{"formula": "EtI adsorbed on Mo(110), with half a layer of O in threefold hollows (2×1)", "case": "non-dissociative adsorption, θ = 0.89 nm⁻²", "xc": "r²SCAN+rVV10", "deformation energy of the surface [eV]": 0.11, "deformation energy of the adsorbate [eV]": 0.01, "interaction energy of the deformed adsorbate and surface [eV]": -1.11, "nonlocal dispersion term of the adsorption energy [eV]": -0.46}
{"formula": "complexation reaction [SnF2(H2O)] + F⁻ ⇌ [SnF3]⁻ + H2O in aqueous solution", "xc": "r²SCAN-D4/SMD//B3LYP-D4 with no outer waters", "remark": "the same calculation in ωB97M-V/SMD missed its lab check; the method's mean absolute error on like measurements is 8.8 log units", "log10 of the binding constant at 25 °C": 17.8}
{"formula": "polar o-ZrO2 co-doped on the cation sublattice with Y (12.5%) and Nb (12.5%)", "case": "stress-free, one SQS (Zr24Y4Nb4O64), homogeneous switching, polar layers become spacers and spacers become polar", "xc": "r²SCAN+rVV10", "volume per cation site (at the transition state) [Å³]": 34.39, "theoretical band gap (at the transition state) [eV]": 3.6}
{"formula": "amorphous InGaZnO4", "case": "Ga atom (bonded to 4 O at 1.83 to 1.86 Å) (the higher in coupling of 2 such), defect-free, melt-quenched sample 8", "xc": "r2SCAN", "remark": "such values missed their lab check; a learned potential made the glass", "quadrupole coupling C_Q of ⁷¹Ga [MHz]": 14.7, "field-gradient asymmetry η": 0.20}
{"formula": "Si(100)-(2×1):Br with one Br per dimer Si atom", "case": "one impact of a neutral 25 eV Ar atom, incident along the normal, on a line that passes 0.53 Å from Si 2.5 Å below the top and 1.39 Å from Si 3.8 Å below the top, slab at 0 K", "xc": "r²SCAN molecular dynamics", "remark": "one trajectory, not a mean", "greatest depth of the Ar (below the host's highest atom, negative above it) [Å]": 1.65, "closest approach of the projectile to any Br atom [Å]": 2.44, "closest approach of the projectile to any Si atom [Å]": 1.64, "greatest recoil energy of any of the slab's Si atoms [eV]": 8.47, "greatest recoil energy of any of the slab's Br atoms [eV]": 1.14}
{"formula": "β-Si3N4", "sg": "P63/m", "case": "C on N's site, charge +1, on the N site with 3 Si at 1.73 Å, atom: Si with 3 N at 1.72 to 1.73 Å and 1 C at 1.90 Å, 1.9 Å from the defect", "xc": "r2SCAN", "Bader charge of Si (ground state) [e]": 3.01, "change in the Bader charge of Si (from the perfect crystal) [e]": -0.07}
{"formula": "β-gallium oxide", "case": "point defect Sb_Ga, octahedral Ga site, neutral charge state", "xc": "PBEsol", "on-site force constant of Sb (softest direction) [eV/Å²]": 12.4, "on-site force constant of Sb (intermediate direction) [eV/Å²]": 16.2, "on-site force constant of Sb (stiffest direction) [eV/Å²]": 18.2}
{"formula": "hydroxylated monoclinic HfO2(-111), with 2.3 terminal OH and 2.3 bridging OH per nm²", "case": "reaction O-H* + Hf(MeCp)2Me(OMe) → O-Hf(MeCp)Me(OMe)* + MeCpH (first ligand exchange), 1.31 nm² cell", "xc": "transition-state theory on ωB97M-V//r²SCAN+rVV10", "remark": "r2SCAN+rVV10 missed its lab check on barriers; a higher saddle may lie on the way; crowded by its periodic images", "log10 of the rate constant of crossing the barrier in s⁻¹ (from the adsorbed state, 100 °C)": -7.0, "log10 of the rate constant of crossing the barrier in s⁻¹ (from the adsorbed state, 200 °C)": -2.8, "log10 of the rate constant of crossing the barrier in s⁻¹ (from the adsorbed state, 300 °C)": -0.1, "log10 of the rate constant of crossing the barrier in s⁻¹ (from the adsorbed state, 400 °C)": 1.8}
{"formula": "gaseous WCl3⁺", "case": "triplet, cation of: tungsten trichloride", "xc": "ωB97X-D3(BJ)", "remark": "a ground state's spin is unsure", "shortest W-Cl distance (center to ligand) [Å]": 2.167, "longest W-Cl distance (center to ligand) [Å]": 2.187, "smallest Cl-W-Cl angle [degrees]": 114, "largest Cl-W-Cl angle [degrees]": 131}
{"formula": "β-silicon carbide", "case": "point defect Pb_C, charge q = 0, n_def = 1×10²⁰ cm⁻³", "xc": "PBEsol (partly with r²SCAN force constants) + T-matrix and Boltzmann transport", "remark": "the same calculation in r2SCAN missed its lab check", "mean phonon-defect scattering rate from the force-constant change alone (2 THz) [ns⁻¹]": 0.14, "mean phonon-defect scattering rate from the force-constant change alone (3 THz) [ns⁻¹]": 0.80, "mean phonon-defect scattering rate from the force-constant change alone (4 THz) [ns⁻¹]": 3.5, "mean phonon-defect scattering rate from the force-constant change alone (6 THz) [ns⁻¹]": 66, "mean phonon-defect scattering rate from the force-constant change alone (8 THz) [ns⁻¹]": 180, "mean phonon-defect scattering rate from the force-constant change alone (12 THz) [ns⁻¹]": 110}
{"formula": "beryllium telluride", "sg": "F-43m, cubic", "case": "extrinsic stacking fault (ESF) on (111), with a periodicity of 52 Å", "xc": "TASK on r²SCAN geometries", "remark": "not checked against measurements; a shift away from the gap comes only from the repetition", "theoretical band gap narrowing [eV]": -0.017, "valence band edge relative to the perfect crystal's [eV]": 0.014, "conduction band edge relative to the perfect crystal's [eV]": 0.032}
{"formula": "Cs–La pair (neutral atoms, isolated)", "case": "lowest-energy state found, with respect to the isolated atoms", "xc": "scalar-relativistic PBE0", "remark": "not checked against measurements", "interaction energy (0.8 Å apart) [eV]": 803.3, "interaction energy (0.9 Å apart) [eV]": 518.2, "interaction energy (1 Å apart) [eV]": 346.4, "interaction energy (1.1 Å apart) [eV]": 241.0, "interaction energy (1.2 Å apart) [eV]": 172.0, "interaction energy (1.3 Å apart) [eV]": 124.4}
{"formula": "a-SiO_x with x = 1.75 (simulation cell: Si40O70)", "case": "reaction Si-O + NH3 → Si-NH2 + H-O of one molecule with one Si-O bond, a 1.63 Å bond chosen as representative, in a 147° Si–O–Si bridge, with 3 O and 1 Si on the attacked Si and 2 Si on the leaving O", "xc": "transition-state theory on r²SCAN+rVV10", "remark": "not checked against measurements; the glass is a bond-switching model; other bonds change too; may be several orders of magnitude too high; includes the molecule's move from another atom, where it may react more easily; the attacked bond doesn't fully break; no tunnelling or back reaction", "log10 of the rate constant in s⁻¹ (once the molecule is beside the bond, 25 °C)": -18.9}
{"formula": "amorphous SiO2 with 4.1 OH per nm²", "case": "reaction O-[C3H9Si]* + Ru(dmpd)2 → O-Ru(dmpd)* + [C3H9Si]dmpd (Ru(dmpd)2 = bis(2,4-dimethylpentadienyl)ruthenium) at a full inhibitor layer of (dimethylamino)trimethylsilane (bound by SiMe3(NMe2) + H* → SiC3H9* + C2H7N; 2.8 per nm²), less one molecule per cell,, 1.45 nm² cell", "xc": "ωB97M-V//r²SCAN+rVV10", "remark": "not checked against measurements; from a constrained structure, not a true saddle; one patch of a glass that a learned potential made; the slab has a lower form", "transition-state energy (relative to the separated reactants) [eV]": 1.94, "activation barrier (from the adsorbed state) [eV]": 2.79}
{"formula": "*CH3C(CH)O → *CH3C(C)O + *H over Cu(111)", "xc": "harmonic transition-state theory on optB88-vdW//rev-vdW-DF2", "remark": "the same calculation in rev-vdW-DF2 missed its lab check on barriers", "log10 of the forward rate constant in s⁻¹ (200 °C)": -1.2, "log10 of the forward rate constant in s⁻¹ (300 °C)": 1.3, "log10 of the forward rate constant in s⁻¹ (400 °C)": 3.1, "log10 of the backward rate constant in s⁻¹ (300 °C, per site at unit coverages)": 7.9}
{"formula": "an extra Bi atom in organosilicate glass (SiCOH) with two methyl groups to three Si", "case": "charge 0, mean over cells' lowest sites", "xc": "HSE06 on r²SCAN geometries", "remark": "not checked against measurements; the glass is a bond-switching model", "solution energy (against a free Bi atom) [eV]": 0.20}